A neutral thallium interstitial (Tl_{i}) in RbHgTlCl6 (P312, #149) (27-atom cell, μi = μi(pure element)) was studied in MACE-MPA-0 (machine-learned potential), where its defect formation energy equals -1.2 eV. Within HSE06, a neutral platinum-on-nickel antisite defect (Pt_{Ni}) (site 1 of 4) in Fe6CoPtNi4 (Cm, #8) (36-atom cell, μi = μi(pure element)) (remark: doubtful: it includes the strain energy of another functional's geometry) is found to have a defect formation energy of -0.7 eV. A neutral zinc-on-aluminum antisite defect (Zn_{Al}) in Ca5Zn2Al (Fmmm, #69) (32-atom cell, μi = μi(pure element)) was studied in GGA-PBEsol, where its defect formation energy equals 0.1 eV. Within GGA-PBEsol, a neutral vacant silicon site (Va_{Si}) (next to 5 Si, 2 Ti, 2 W and 1 Zr) in ZrTiW2Si8 (C222, #21) (24-atom cell, μi = μi(pure element)) is found to have a defect formation energy of 1.7 eV. Within LDA, a neutral vacant indium site (Va_{In}) (site 3 of 4) in In8P7As (Pmmm, #47) (32-atom cell, μi = μi(pure element)) (remark: doubtful: it includes the strain energy of another functional's geometry) is found to have a defect formation energy of 2.2 eV. A neutral vacant titanium site (Va_{Ti}) (next to 8 Al and 4 Ti) in Ti3AgAl4 (P2/m, #10) (32-atom cell, μi = μi(pure element)) was studied in LDA (remark: doubtful: it includes the strain energy of another functional's geometry), where its defect formation energy equals 2.0 eV. Within HSE06, a neutral yttrium-on-lithium antisite defect (Y_{Li}) in LiYS2 (I4_1/amd, #141) (32-atom cell, μi = μi(pure element)) (remark: doubtful: it includes the strain energy of another functional's geometry) is found to have a defect formation energy of -0.6 eV. Within GGA-PBEsol, a neutral Nb vacancy (site 2 of 3) in Nb5W2 (I4/mmm) (35-atom cell, W-rich) is found to have a defect formation energy of 3.9 eV. A neutral hydrogen interstitial (H_{i}) in HfTi4Se8Te2 (P-3m1, #164) (45-atom cell, μi = μi(pure element)) was studied in rev-vdW-DF2 (remark: doubtful: it includes the strain energy of another functional's geometry), where its defect formation energy equals 0.4 eV. A neutral Sr vacancy (site 2 of 2) in Sr3NbAl2O9 (P-3m1) (45-atom cell, from the pure elements) was studied in GGA-PBEsol, where its defect formation energy equals 8.9 eV. A neutral Mg vacancy (site 2 of 2) in Mg2PbSnS4 (P2/m) (32-atom cell, from the pure elements) was studied in LDA (remark: doubtful: it includes the strain energy of another functional's geometry), where its defect formation energy equals 3.4 eV. A neutral yttrium-on-platinum antisite defect (Y_{Pt}) (5-fold site) in Y2Pt3AgGe4 (P-4m2, #115) (30-atom cell, μi = μi(pure element)) was studied in r²SCAN, where its defect formation energy equals 3.1 eV. A neutral vacant germanium site (Va_{Ge}) (site 4 of 7) in SnGe7Si4 (Pm, #6) (24-atom cell, μi = μi(pure element)) was studied in r2SCAN-L (remark: doubtful: it includes the strain energy of another functional's geometry), where its defect formation energy equals 2.6 eV. Within HSE06, a neutral Te-on-Hf antisite in HfZrCTe (P63mc) (32-atom cell, from the pure elements) (remark: doubtful: it includes the strain energy of another functional's geometry) is found to have a defect formation energy of 5.8 eV. Within GGA-PBEsol, a neutral vacant tin site (Va_{Sn}) (site 1 of 3) in La2Pt3IrSn4 (C222, #21) (30-atom cell, μi = μi(pure element)) is found to have a defect formation energy of 2.2 eV. Within r2SCAN+rVV10, a neutral vacant cadmium site (Va_{Cd}) (site 4 of 5) in Cd5ZnS3Se3 (Cm, #8) (24-atom cell, μi = μi(pure element)) (remark: doubtful: it includes the strain energy of another functional's geometry) is found to have a defect formation energy of 4.3 eV. A neutral vacant silicon site (Va_{Si}) (site 2 of 3) in Ge2Si3 (I-4m2, #119) (30-atom cell, Ge-rich growth conditions) was studied in TPSS (remark: doubtful: it includes the strain energy of another functional's geometry), where its defect formation energy equals 3.4 eV. Within PET-MAD-S 1.6 (machine-learned potential), a neutral zinc-on-tin antisite defect (Zn_{Sn}) in Mg3Zn2Sn (P4/mmm, #123) (54-atom cell, μi = μi(pure element)) is found to have a defect formation energy of 0.1 eV. A neutral nitrogen interstitial (N_{i}) in Hf4ZrC4N (R3m, #160) (40-atom cell, μi = μi(pure element)) was studied in r²SCAN, where its defect formation energy equals 2.4 eV. A neutral vacant scandium site (Va_{Sc}) in Mg2Sc2Ag3Zn (P-4m2, #115) (32-atom cell, μi = μi(pure element)) was studied in GGA-PBEsol, where its defect formation energy equals 2.2 eV. Within SevenNet-l3i5 (machine-learned potential), a neutral gallium-on-scandium antisite defect (Ga_{Sc}) in Y2ScGaN (P4/mmm, #123) (30-atom cell, μi = μi(pure element)) is found to have a defect formation energy of 1.1 eV. Within rev-vdW-DF2, a neutral vacant lanthanum site (Va_{La}) in CaLaIr (Pnma, #62) (24-atom cell, μi = μi(pure element)) (remark: doubtful: it includes the strain energy of another functional's geometry) is found to have a defect formation energy of 2.5 eV. A neutral vacant lanthanum site (Va_{La}) (13-fold site) in La3Rh2C2N3 (I4/mmm, #139) (50-atom cell, μi = μi(pure element)) was studied in GGA-PBEsol, where its defect formation energy equals 3.6 eV. A neutral Ta vacancy in TaRhCu2 (I-4m2) (36-atom cell, from the pure elements) was studied in vdW-DF3-opt2 (remark: doubtful: it includes the strain energy of another functional's geometry), where its defect formation energy equals 1.5 eV. Within MACE-MPA-0 (machine-learned potential), a neutral vacant sulfur site (Va_{S}) (site 2 of 2) in Pb4S3Se (R-3m, #166) (32-atom cell, μi = μi(pure element)) is found to have a defect formation energy of 2.0 eV. Within MACE-MPA-0 (machine-learned potential), a neutral vacant hafnium site (Va_{Hf}) (next to 3 P) in Hf4Bi2AsP (P-3m1, #164) (32-atom cell, μi = μi(pure element)) is found to have a defect formation energy of 1.7 eV. A neutral B interstitial in LaAl4 (I4/mmm) (25-atom cell, La-rich) was studied in HSE06 (remark: doubtful: it includes the strain energy of another functional's geometry), where its defect formation energy equals 2.0 eV. Within GGA-PBEsol, a neutral vacant zinc site (Va_{Zn}) in Rb2Zn2OS2 (C2/m, #12) (28-atom cell, μi = μi(pure element)) (remark: doubtful) is found to have a defect formation energy of 4.2 eV. Within r²SCAN, a neutral vacant iodine site (Va_{I}) (next to 3 Ge) in a sheet of SrGe2I6 (27-atom cell, μi = μi(pure element)) (remark: doubtful: it includes the strain energy of another functional's geometry) is found to have a defect formation energy of 2.5 eV. Within r²SCAN, a neutral Nb vacancy in Ta2NbAl9 (I4/mmm) (48-atom cell, from the pure elements) is found to have a defect formation energy of 2.9 eV. A neutral Se vacancy (site 3 of 3) in In4Ga2Te3Se3 (P3m1) (36-atom cell, from the pure elements) was studied in r2SCAN+rVV10, where its defect formation energy equals 2.8 eV. A neutral silicon interstitial (Si_{i}) in SnSi5Ge6 (P2, #3) (24-atom cell, μi = μi(pure element)) was studied in PET-OMat-S (machine-learned potential), where its defect formation energy equals 3.3 eV.